Computed values

formula	space group	system	functional	remark	isotropic ²⁷Al hyperfine coupling a [MHz]	axial ²⁷Al hyperfine coupling b (A∥ = a + 2b) [MHz]
alpha-Al2O3	R-3c	Y–Mg complex (Y_Al–Mg_Al), charge +1, spin 1, about C1 symmetry, nucleus: Al with 6 O at 1.80 to 2.13 Å, 2.13 Å from the atom with the most spin	PBEsol on HSE06 geometries	the isotropic part lacks core polarization	-10.4	-0.19
wurtzite AlN	P63mc	Ca on Al's site next to a vacancy of N, charge -1, spin 1/2, about C1 symmetry, nucleus: Al with 4 N at 1.89 to 1.91 Å, 3.02 Å from the atom with the most spin	PBEsol on HSE06 geometries	the isotropic part lacks core polarization	14.4	1.20